Crystal; Symmetry; Method; Formation energy [eV/atom]; measured
tetragonal Ga2MgSc2; #127; r2SCAN meta-GGA; -0.57; -
monoclinic Nb2ZrZnO8; #3; r2SCAN meta-GGA; -2.90; -
triclinic FeMn7Cu8O16; #2; r²SCAN+U; -1.47; -
monoclinic Bi2TlAu2; #12; r2SCAN meta-GGA; -0.03; -
orthorhombic InCu6Ge; #25; r2SCAN meta-GGA; 0.01; -
GeVTe6; C2; r2SCAN meta-GGA; 0.04; -
rhombohedral GaFeBi2O6; #146; r²SCAN+U; -1.63; -
triclinic erbium(III) selenite; #2; r2SCAN meta-GGA; -2.06; -
hexagonal caesium magnesium chloride; #194; r²SCAN+rVV10; -2.35; -
Y2Pd2Ge3; Cmcm; r2SCAN meta-GGA; -0.91; -
rhombohedral Ag8TaB7C32N32; #146; r2SCAN meta-GGA; 0.34; -
monoclinic CoLaN3; #12; r²SCAN+rVV10; -0.65; -
Ba8Ge7SiO24; P1; HSE06 hybrid DFT; -2.45; -
tetragonal WSn11Pb4Te16; #139; r²SCAN+rVV10; -0.22; -
monoclinic MgAg2SiS4; #7; HSE06+D3; -0.77; -
triclinic Al7CoSi8O28; #1; r2SCAN meta-GGA; -3.02; -
gunningite (ZnSO4·H2O); -; r²SCAN+rVV10; -1.47; formation enthalpy -310.6 kcal/mol for ZnSO4(H2O), or -1.497 eV/atom (298 K)
monoclinic BaSrO4; #12; r2SCAN meta-GGA; -2.06; -
tetragonal Ge2VO6; #136; r²SCAN+U; -2.10; -
orthorhombic InNb4Ti; #38; r2SCAN meta-GGA; -0.07; -
cubic Sc3YO6; #206; PBE0; -3.72; -
tetragonal Ga2Ni9Mn; #123; r2SCAN meta-GGA; -0.25; -
tetragonal Cu6TlS4; #139; r2SCAN meta-GGA; -0.26; -
LiBaSb; P63/mmc; r²SCAN+rVV10; -1.15; -